Computed values

compound & symmetry & system & theory & remark & result \\
\hline
ordered Hf₀.₂₅Zr₀.₅Ti₀.₂₅O₂ & P-42m, No. 111 & +1% equibiaxial strain in (100), other strain components zero & HSE06 & - & theoretical direct band gap 5.084 eV \\
ordered InTe₀.₅Se₀.₅ & P-6m2, No. 187 & - & PET-OMAD-S+D3(BJ) (machine-learned potential) & without LO-TO splitting & highest Γ-point phonon frequency 218 cm-1 \\